DFT results

* aqueous-phase first transition state for Si-N bond cleavage of Si(CH2SiH3)(OH)2-NHSiH3, a SiCN cluster model, by HF2⁻ in the presence of NH4⁺, 3 further explicit waters, etchant at 1 mol/L, its parts already together, associative path; at this point: Si-F forms: ωB97M-V/SMD//B3LYP-D4 Si-N Wiberg bond order (bond to the leaving group) 0.51, intrinsic atomic orbital charge on the central Si 1.77 e, intrinsic atomic orbital charge on the leaving N -0.95 e, Si-F Wiberg bond order (forming bond) 0.14
* TS3, F⁻ cleavage of the Si-N bond of SiF3-NHSi(NH2)3 (SiN_x cluster), aqueous, 3 further explicit waters, etchant at 1 mol/L, associative path; at this point: H transfer: ωB97M-V/SMD//B3LYP-D4 Si-N Wiberg bond order (bond to the leaving group) 0.62, intrinsic atomic orbital charge on the central Si 1.93 e, intrinsic atomic orbital charge on the leaving N -1.20 e
* first intermediate in the aqueous cleavage of the Si-N bond of Si(NH2)F2-N(SiH3)2 (a cluster model of silicon nitride) by two HF, 3 further explicit waters, etchant at 1 mol/L, its parts already together, associative path; at this point: adduct: ωB97M-V/SMD//B3LYP-D4 Si-N Wiberg bond order (bond to the leaving group) 0.78, intrinsic atomic orbital charge on the central Si 1.95 e, intrinsic atomic orbital charge on the leaving N -1.32 e
* second intermediate in the aqueous cleavage of the Si-N bond of Si(NH2)F2-N(SiH3)2 (a cluster model of silicon nitride) by HF with H3PO4, 3 further explicit waters, etchant at 1 mol/L, its parts already together, associative path; at this point: adduct: ωB97M-V/SMD//B3LYP-D4 (remark: a structure keeps a stray imaginary mode) Si-N Wiberg bond order (bond to the leaving group) 0.60, intrinsic atomic orbital charge on the central Si 1.89 e, intrinsic atomic orbital charge on the leaving N -1.28 e, Si-O Wiberg bond order (new bond) 0.41
* first intermediate in the wet etching of silicon nitride by OH⁻(aq), modeled as Si-N bond breaking in the Si(NH2)2F-NHSiH3 cluster, 6 further explicit waters, etchant at 1 mol/L, associative path; at this point: adduct: ωB97M-V/SMD//B3LYP-D4 Si-N Wiberg bond order (bond to the leaving group) 0.73, intrinsic atomic orbital charge on the central Si 1.77 e, intrinsic atomic orbital charge on the leaving N -1.18 e, Si-O Wiberg bond order (new bond) 0.52
* first transition state in the aqueous acid hydrolysis of the Si-N bond of Si(OH)3-N(CH3)SiH3 (a cluster model of SiCN) with H3O⁺, 3 further explicit waters, etchant at 1 mol/L, associative path; at this point: Si-O forms: ωB97M-V/SMD//B3LYP-D4 Si-N Wiberg bond order (bond to the leaving group) 0.50, intrinsic atomic orbital charge on the central Si 1.86 e, intrinsic atomic orbital charge on the leaving N -0.79 e, Si-O Wiberg bond order (forming bond) 0.21
* transition state of the first step of aqueous silicon–nitrogen bond cleavage by HF2⁻ in the silicon nitride model compound Si(OH)3–NHSiH3, 4 further explicit waters, etchant at 1 mol/L, associative path; at this point: Si-F forms and H transfer: ωB97M-V/SMD//B3LYP-D4 Si-N Wiberg bond order (bond to the leaving group) 0.78, intrinsic atomic orbital charge on the central Si 1.86 e, intrinsic atomic orbital charge on the leaving N -1.19 e, Si-F Wiberg bond order (forming bond) 0.19
* fifth transition state in the aqueous cleavage of the Si-N bond of Si(NHSiH3)(NH2)2-NH2 (a cluster model of silicon nitride) by HF with HCl, 3 further explicit waters, etchant at 1 mol/L, its parts already together, associative path; at this point: Si-N breaks: ωB97M-V/SMD//B3LYP-D4 Si-N Wiberg bond order (bond to the leaving group) 0.07, intrinsic atomic orbital charge on the central Si 1.85 e, intrinsic atomic orbital charge on the leaving N -0.87 e
* first intermediate in the wet etching of silicon nitride by HF2⁻(aq), modeled as Si-N bond breaking in the Si(OH)3-NH2 cluster, 1 further explicit water, etchant at 1 mol/L, associative path; at this point: adduct: ωB97M-V/SMD//B3LYP-D4 Si-N Wiberg bond order (bond to the leaving group) 0.74, intrinsic atomic orbital charge on the central Si 1.87 e, intrinsic atomic orbital charge on the leaving N -1.03 e, Si-F Wiberg bond order (new bond) 0.47